First-principles data

amorphous HfO<sub>2</sub> with 6.7 F atoms/nm², surface O atom (bonded to 3 Hf, and to B of the adsorbate; 2.7 Å below the adsorbate-free surface's top heavy atom) beside intact adsorbed BF3, coverage 0.84 per nm² by HSE06 ΔSCF on r2SCAN+rVV10 geometries (remark: its lab check passed, but had no case like this; one small patch, and a learned potential made the glass; the surface is metastable, as it has a lower form) -> O 1s binding energy (referenced to the vacuum level of the adsorbate-free surface, calibrated to one measured line) 537.26 eV, O 1s binding energy shift relative to the substrate peak 1.64 eV